DFT results

KRbCdFCl3 in Imm2 / DFT-HSE06 / formation energy: -1.96 eV/atom